First-principles data

r²SCAN run on Ag at the Σ5(001) twist GB in fcc Rh, substitutional at Rh site, 1.38 solute atoms/nm² finished: minimum Ag-Rh distance = 2.78 angstrom, Q_Bader of solute Ag = 0.07 e, expansion normal to the boundary relative to the clean boundary = 0.02 angstrom